* amorphous Ga2O3, H atom (of a hydroxyl; nearest O at 0.968 and 2.30 Å; its O has Ga at 1.88 Å (which has 5 O), Ga at 2.08 Å (6 O)) at interstitial H (charge -1; as a hydroxyl; nearest metals Ga at 2.4 Å, Ga at 2.4 Å, Ga at 2.8 Å, Ga at 3.2 Å and Ga at 3.4 Å): HSE06 on r2SCAN geometries (remark: such values missed their lab check, which had only other elements; a learned potential made the glass; metals trap two of the electrons, and in HSE06 such forms are almost never as stable as charge +1; includes a lasting rearrangement of the glass) C_Q(²H) 0.292 MHz, η_Q 0.08
* N1 Ta2 [#162], Si_{i} diffusion: r²SCAN QTAIM (Bader) net atomic charge of Si at the saddle point -0.47 e, magnetic moment of Si at the transition state 0.0 μB, relaxation volume ΔV_rel at the transition state 15.5 Å³, shortest Si-Ta interatomic distance at the saddle point 2.22 Å, shortest Si-N interatomic distance at the saddle point 2.76 Å
* breakdown of CCO already adsorbed on molybdenum (110) into CO* and adsorbed C: rev-vdW-DF2 transition-state C–C bond length for the bond being broken 1.78 Å, abs(ν_imag) at the TS, rigid slab 389 cm⁻¹, net Bader charge of the adsorbate at the transition state -1.27 e, ΔZPE‡ (forward) -0.04 eV
* gas-phase ion-pair formation e⁻ + ZrF(NMe2) → ZrF⁺ + NMe2⁻ + e⁻: ωB97M-V//ωB97X-D3(BJ) (remark: not checked against measurements; a ground state's spin is unsure) thermochemical reaction threshold ΔE(0 K) 9.97 eV
* Al/Ni-terminated NiAl(110) with one Ni atom 0.2 Å below the surface replaced by Zn: RPBE on rescaled rev-vdW-DF2 geometries (remark: the same calculation in rev-vdW-DF2 missed its lab check on pure metals) substitution energy of Zn for Ni relative to solid Zn and ferromagnetic bulk Ni 0.41 eV, E_seg (vs. equivalent site 4.2 Å deep, negative when this site is preferred) -1.09 eV
* La–Al co-doped polar o-phase Hf0.5Zr0.5O2 (Pca2_1) with La on 3.12% and Al on 3.12% of cation sites, compensated by vacancies on 1.56% of O sites, zero stress, one Hf15Zr15LaAlO63 special quasirandom structure (SQS): r2SCAN+rVV10 mean atomic charge of La from Bader analysis 2.12 e, mean atomic charge of Hf from Bader analysis 2.73 e, mean atomic charge of Zr from Bader analysis 2.69 e, mean atomic charge of Al from Bader analysis 2.59 e, mean atomic charge of O from Bader analysis -1.36 e
* amorphous multicomponent oxide with In, Ga and Zn cations in a mole ratio of 2:1:2, Ga atom (bonded to 4 O at 1.78 to 1.86 Å), quenched, defect-free, sample ID 4: r²SCAN (remark: such values missed their lab check; a learned potential made the glass) ⁷¹Ga QCC (C_Q) -15.6 MHz, η_Q 0.86
* 180° domain wall lying on (11-20) in R3c LiNbO3, Y DW, biaxial strain ⊥ P_s: +1%: GGA-PBEsol wall thickness 2ξ for a tanh profile 2.6 Å
* gas-phase reaction GeCl4(OMe2) → GeCl4 + Me2O: ωB97M-V//PBE0-D3(BJ) (remark: not checked against measurements; a ligand is only loosely held) bond dissociation enthalpy (BDE) at 298 K 15.1 kJ mol⁻¹, ΔG_r at 298 K and 1 bar -22 kJ mol⁻¹, ΔG_r at 500 K and 1 bar -52 kJ mol⁻¹, ΔG_r at 700 K and 1 bar -81 kJ mol⁻¹
* methylated amorphous SiO2 with 2.8 Si-CH3/nm² and 1.4 OH/nm² (model of SiOCH), reaction O-H* + Mo(PhEt)2 → O-Mo(PhEt)(PhEt·H)* (Mo(PhEt)2 = bis(ethylbenzene)molybdenum), in-plane cell area 1.45 nm², pressure of the gas 10 Pa: transition-state theory on rev-vdW-DF2//r2SCAN+rVV10 (remark: this method missed its lab check on sticking probabilities; a lower path may exist; one patch of a glass that a learned potential made; the saddle may be that of another motion; the slab may have a lower form) Arrhenius activation energy of the reaction from the adsorbed state at 250 °C 1.37 eV, log10 of the first-order rate constant for reaction of the adsorbed species, in s⁻¹, at 250 °C -0.3, log10 k_r (reverse reaction, k_r in s⁻¹) at 250 °C 4.0, log10 of the forward turnover frequency in s⁻¹ at 250 °C, neglecting the reverse reaction -8.0
* amorphous MoO3 surface bearing 4.1 OH groups per square nanometer, a model of the native oxide on Mo metal, inhibitor layer of ethanol (bound by EtOH + OH* → C2H5O* + H2O), simulation cell cross-section 1.46 nm²: r2SCAN+rVV10 (remark: this method missed its lab check on layers' densities and losses; one patch of a glass that a learned potential made) reaction energy per added molecule from 0 to 0.7 per nm² -0.36 eV, reaction energy per added molecule from 0.7 to 1.4 per nm² -0.19 eV, reaction energy per added molecule from 1.4 to 2 per nm² -0.02 eV, reaction energy per added molecule from 2 to 2.7 per nm² -0.01 eV, reaction energy per added molecule from 2.7 to 3.4 per nm² 0.09 eV, reaction energy per added molecule from 3.4 to 4.1 per nm² 0.42 eV
* gaseous Hf(OMe)4(NHMe2), name: (dimethylamine)tetramethoxohafnium: B2GP-PLYP-D3(BJ)//ωB97X-D3(BJ) (remark: not checked against measurements) vertical ionization potential 9.07 eV
* Si(110)–Cl surface, band of the symmetric Si-Cl stretch of Cl bonded to Si (one mode per cell) at the reacting site after the step SiCl2(g) + Cl* → SiCl3* (at a surface Si atom), supercell cross-section 1.3 nm²: r2SCAN+rVV10 (remark: the product may have lower forms) mean internuclear distance r of the bonds taking part in the stretch 2.036 Å, interatomic force constant along the bond axis, from the Cartesian Hessian 15.1 eV/Å², relative contribution of the named vibration to the band 74 %
* zincblende InAs [#216], calcium incorporated on the indium sublattice: DD-RSH-CAM (remark: spin-orbit coupling matters here, and is left out; may be too deep; this method missed its lab check) (0/-) CTL above the VBM 0.21 eV, (0/-) CTL below the CBM 0.32 eV
* amorphous multicomponent oxide with In, Ga and Zn cations in a mole ratio of 4:1:1, O atom (bonded to 2 In and 1 Zn; 2.89 Å from the defect) at an O vacancy (charge +2; the missing O was bonded to 3 In and 1 Zn; nearest metals In at 2.4 Å, In at 2.4 Å, In at 2.5 Å, Zn at 2.5 Å and Zn at 3.2 Å): r²SCAN (remark: such values missed their lab check; a learned potential made the glass) C_Q(¹⁷O) 5.72 MHz, η_Q 0.42
* SiMe3(NHSiMe3) adsorbed on bare amorphous InGaZnO4, undissociated, 0.86 molecules/nm²: ωB97M-V//r2SCAN+rVV10 (remark: not checked against measurements; one small patch, and a learned potential made the glass; a bond of the surface opens) adsorption energy, defined as E(adsorbate/surface) − E(surface) − E(free adsorbate) -2.28 eV